{"formula": "V_O with added H near the a-SiO2/a-InGaZnO4 interface", "case": "z = 0.8 Å into amorphous InGaZnO4, with z = 0 at interface 1", "xc": "TASK", "remark": "one site in one model; shallow levels aren't counted; the passivant doesn't stay bonded at the defect; includes a wider rearrangement of the stack", "stable charge with the Fermi level at the VBM of amorphous InGaZnO4 [e]": 3, "stable charge with the Fermi level at the CBM of amorphous InGaZnO4 [e]": 1}
{"formula": "an O vacancy near the interface of amorphous HfO2 on amorphous InGaZnO4", "case": "6.3 Å into the amorphous InGaZnO4 from interface 1", "xc": "TASK", "remark": "one site in one model; shallow levels aren't counted; a nearby site is lower; a lower state of another sort isn't counted; includes a wider rearrangement of the stack; a lower structure may be missing", "stable charge with the Fermi level at the VBM of amorphous InGaZnO4 [e]": 2, "stable charge with the Fermi level at the CBM of amorphous InGaZnO4 [e]": 0.00}
{"formula": "an O vacancy with added 2 H near the interface of amorphous Al2O3 on amorphous InGaZnO4", "case": "0.2 Å into the amorphous InGaZnO4 from interface 1", "xc": "DFT-HSE06", "remark": "one site in one model; shallow levels aren't counted; the passivant doesn't stay bonded at the defect; its depth differs with its charge", "stable charge with the Fermi level at the VBM of amorphous InGaZnO4 [e]": 4, "stable charge with the Fermi level at the CBM of amorphous InGaZnO4 [e]": 2}